Calculated properties

Task: estimate the transition-state theory on r²SCAN+rVV10 result for the reaction O-[C3H9Si]* + InMe3 → O-InMe2* + [C3H9Si]Me (InMe3 = trimethylindium) at a full inhibitor layer of (dimethylamino)trimethylsilane (bound by SiMe3(NMe2) + H* → SiC3H9* + C2H7N; 2.8 per nm²), less one molecule per cell, on amorphous SiO2 with 4.1 OH per nm² (1.45 nm² cell, gas at 10 Pa) (remark: not checked against measurements; one patch of a glass that a learned potential made; the slab has a lower form; with estimated vibrations).
Answer: common logarithm of the net per-site reaction rate in s⁻¹ at 150 °C, competition from other reactions ignored -19.3, common logarithm of the net per-site reaction rate in s⁻¹ at 250 °C, competition from other reactions ignored -16.0 and common logarithm of the net per-site reaction rate in s⁻¹ at 350 °C, competition from other reactions ignored -13.7

Task: estimate the r²SCAN result for an In atom (bonded to 5 O; 2.84 Å from the defect) at interstitial H (charge +1; as a hydroxyl; nearest metals Zn at 2.5 Å, Zn at 2.5 Å, In at 2.6 Å, In at 2.8 Å and In at 3.1 Å) in amorphous InGaZnO$_{4}$ (a-InGaZnO$_{4}$) (remark: not checked against measurements; a learned potential made the glass; includes a lasting rearrangement of the glass; without the cell's charged background, about 0.2 eV higher per unit of positive charge; with the core hole its sign may differ).
Answer: In 1s XPS binding energy shift (initial-state approximation) referenced to the mean of all In sites in the defect-free film 0.27 eV and defect-induced initial-state shift in the In 1s binding energy of the same atom 0.38 eV